Simulation summary

Q: What does r2SCAN+rVV10 give for a surface O atom (bonded to H and Si, and to Al of the adsorbate; donating an H bond to O; 0.1 Å below the adsorbate-free surface's top heavy atom) beside intact adsorbed AlCl3 on a-SiO2 with OH coverage of 4.1 nm⁻² (coverage 0.69 per nm²) (remark: one small patch, and a learned potential made the glass; the surface is metastable, as it has a lower form)?
A: The bond distance R(O–H) is 1.06 Å, the bond distance R(O–Si) is 1.65 Å, the bond length between surface O and adsorbate Al is 1.85 Å and the hydrogen-bond distance from the donated H to the O acceptor is 1.39 Å.

Q: What does r2SCAN+rVV10 give for a surface O atom (bonded to H and Si, and to Hf of the adsorbate; donating an H bond to O; level with the adsorbate-free surface's top heavy atom) beside intact adsorbed HfI4 on OH/H-terminated Si(100)-(2×1) (one of each per dimer, all OH on the same side of the dimer row) (coverage 0.85 per nm²)?
A: The bond distance R(O–H) is 1.00 Å, the bond distance R(O–Si) is 1.77 Å, the bond length between surface O and adsorbate Hf is 2.17 Å and the hydrogen-bond distance from the donated H to the O acceptor is 1.78 Å.

Task: estimate the r2SCAN+rVV10 result for a surface O atom (bonded to H and 2 Hf; donating an H bond to O; 2.6 Å below the surface's top heavy atom) of a-HfO2 with OH coverage of 6.7 nm⁻² (remark: one small patch, and a learned potential made the glass).
Answer: bond distance R(O–H) 1.02 Å, shortest O–Hf bond length 2.05 Å, longest O–Hf bond length 2.12 Å and hydrogen-bond distance from the donated H to the O acceptor 1.46 Å

Task: estimate the r2SCAN+rVV10 result for a surface O atom (bonded to H and 2 Al; donating an H bond to O; 2.5 Å below the adsorbate-free surface's top heavy atom) beside the adsorbed product of the step O-H* + HfCl4 → O-HfCl3* + HCl on a-Al2O3 with OH coverage of 7.2 nm⁻² (coverage 0.90 per nm²) (remark: one small patch, and a learned potential made the glass; the surface is metastable, as it has a lower form; the product may have lower forms).
Answer: bond distance R(O–H) 1.00 Å, bond distance R(O–Al) 1.80 Å and hydrogen-bond distance from the donated H to the O acceptor 1.69 Å

Q: What does r2SCAN+rVV10 give for a surface O atom (bonded to H and Zr; accepting 2 H bonds from O; 0.3 Å below the surface's top heavy atom; one of 3 alike) of hydroxylated monoclinic ZrO2(-111), with 2.3 terminal OH, 2.3 bridging OH and 2.3 H2O per nm²?
A: The bond distance R(O–H) is 0.96 Å, the bond distance R(O–Zr) is 2.11 Å and the shortest accepted hydrogen-bond distance r(H···A) with O as donor is 1.65 Å.

Task: estimate the r2SCAN+rVV10 result for an O atom (in C5H8InO3; bonded to H and In; accepting an H bond from O) of the adsorbed product of the step O-In(acac)2* + H2O → O-In(OH)(acac)* + Hacac (earlier: In(acac)3 binds at O-H and loses acac as Hacac) on amorphous InGaZnO4 with 6.9 OH per nm² (coverage 0.86 per nm²) (remark: one small patch, and a learned potential made the glass; the surface is metastable, as it has a lower form; the product may have lower forms).
Answer: bond distance R(O–H) 0.96 Å, bond distance R(O–In) 2.02 Å, d(H···A) of the H-bond accepted from O 2.02 Å and vertical position with respect to the top non-H surface atom prior to adsorption 2.3 Å